Simulation summary

formula, space group, case, method, remark, A_iso(¹H) [MHz], ¹H anisotropic hyperfine constant b (A∥ = a + 2b) [MHz], local spin population from Voronoi analysis [electrons]
m-hafnium dioxide, -, "H–H complex (H_{i}–H_{i}), charge +1, spin 1/2, about C1 symmetry, nucleus: H with 1 O at 0.98 Å and 1 Hf at 2.37 Å, part of the defect, 3.11 Å from the atom with the most spin", DD-PBE0 on HSE06 geometries, this charge is never the stable one, 0.42, 1.19, 0.003
β-Si3N4, P63/m, "B on Si's site next to interstitial H, charge -1, spin 1/2, about C1 symmetry, nucleus: H with 3 N at 2.35 to 2.50 Å and 2 Si at 2.57 to 2.63 Å, part of the defect and with the most spin", r²SCAN on HSE06 geometries, this charge is never the stable one, 1356, -1.29, 0.778
sinoite (disilicon dinitride oxide), -, "C–H complex (C_{N}–H_{i}), charge -1, spin 1/2, about C1 symmetry, nucleus: H with 1 C at 1.76 Å and 1 Si at 1.80 Å, part of the defect and with the most spin", DD-PBE0 on HSE06 geometries, this charge is never the stable one, 568, 12.9, 0.358